{"formula": "CsDyS2", "sg": "R-3m", "xc": "r²SCAN+rVV10", "B/G ratio": 1.65, "speed of longitudinal sound waves [km s⁻¹]": 4.09, "shear wave velocity [km s⁻¹]": 2.37, "average speed of sound [km s⁻¹]": 2.63, "Debye temperature [K]": 256, "κ_min [W/mK]": 0.53}
{"formula": "FeMoNi", "sg": "C2/m", "xc": "DFT (r2SCAN)", "remark": "metallic, and in good metals electrons carry most of the heat", "B/G ratio": 3.24, "speed of longitudinal sound waves [km s⁻¹]": 5.74, "shear wave velocity [km s⁻¹]": 2.69, "average speed of sound [km s⁻¹]": 3.02, "Debye temperature [K]": 388, "κ_min [W/mK]": 1.1}
{"formula": "GePdY2", "sg": "P2_1/m", "xc": "DFT (r2SCAN)", "remark": "metallic, and in good metals electrons carry most of the heat", "B/G ratio": 1.97, "speed of longitudinal sound waves [km s⁻¹]": 4.75, "shear wave velocity [km s⁻¹]": 2.61, "average speed of sound [km s⁻¹]": 2.91, "Debye temperature [K]": 305, "κ_min [W/mK]": 0.69}
{"formula": "CuC3N7H4", "sg": "P-1", "xc": "r²SCAN+rVV10", "B/G ratio": 2.51, "speed of longitudinal sound waves [km s⁻¹]": 3.74, "shear wave velocity [km s⁻¹]": 1.91, "average speed of sound [km s⁻¹]": 2.14, "Debye temperature [K]": 287, "κ_min [W/mK]": 0.86}
{"formula": "BaFSr2", "sg": "Fd-3m", "xc": "r²SCAN+rVV10", "remark": "metallic, and in good metals electrons carry most of the heat", "B/G ratio": 1.73, "speed of longitudinal sound waves [km s⁻¹]": 3.41, "shear wave velocity [km s⁻¹]": 1.95, "average speed of sound [km s⁻¹]": 2.17, "Debye temperature [K]": 181, "κ_min [W/mK]": 0.32}
{"formula": "full-Heusler HfMnRh2", "xc": "DFT (r2SCAN)", "remark": "metallic, and in good metals electrons carry most of the heat", "B/G ratio": 2.50, "speed of longitudinal sound waves [km s⁻¹]": 4.98, "shear wave velocity [km s⁻¹]": 2.54, "average speed of sound [km s⁻¹]": 2.85, "Debye temperature [K]": 339, "κ_min [W/mK]": 0.90}
{"formula": "Au4HfSc", "sg": "C2/m", "xc": "DFT (r2SCAN)", "remark": "metallic, and in good metals electrons carry most of the heat", "B/G ratio": 2.39, "speed of longitudinal sound waves [km s⁻¹]": 3.94, "shear wave velocity [km s⁻¹]": 2.04, "average speed of sound [km s⁻¹]": 2.28, "Debye temperature [K]": 258, "κ_min [W/mK]": 0.64}
{"formula": "Au2La2Rh", "sg": "C2/m", "xc": "DFT (r2SCAN)", "remark": "metallic, and in good metals electrons carry most of the heat", "B/G ratio": 4.35, "speed of longitudinal sound waves [km s⁻¹]": 3.03, "shear wave velocity [km s⁻¹]": 1.27, "average speed of sound [km s⁻¹]": 1.44, "Debye temperature [K]": 146, "κ_min [W/mK]": 0.36}
{"formula": "AgNiPt4", "sg": "P4/mmm", "xc": "DFT (r2SCAN)", "remark": "metallic, and in good metals electrons carry most of the heat", "B/G ratio": 2.88, "speed of longitudinal sound waves [km s⁻¹]": 4.26, "shear wave velocity [km s⁻¹]": 2.07, "average speed of sound [km s⁻¹]": 2.33, "Debye temperature [K]": 282, "κ_min [W/mK]": 0.77}
{"formula": "Ti2Pd2GaSb", "sg": "I-42d", "xc": "DFT (r2SCAN)", "B/G ratio": 2.58, "speed of longitudinal sound waves [km s⁻¹]": 5.21, "shear wave velocity [km s⁻¹]": 2.63, "average speed of sound [km s⁻¹]": 2.95, "Debye temperature [K]": 332, "κ_min [W/mK]": 0.83}
{"formula": "CuTe2Ti", "sg": "P2_1/m", "xc": "DFT (r2SCAN)", "remark": "metallic, and in good metals electrons carry most of the heat", "B/G ratio": 1.62, "speed of longitudinal sound waves [km s⁻¹]": 3.92, "shear wave velocity [km s⁻¹]": 2.28, "average speed of sound [km s⁻¹]": 2.53, "Debye temperature [K]": 263, "κ_min [W/mK]": 0.57}
{"formula": "Br8Ge3Mn", "sg": "R-3m", "xc": "r²SCAN+U+rVV10", "B/G ratio": 1.95, "speed of longitudinal sound waves [km s⁻¹]": 2.76, "shear wave velocity [km s⁻¹]": 1.52, "average speed of sound [km s⁻¹]": 1.70, "Debye temperature [K]": 165, "κ_min [W/mK]": 0.34}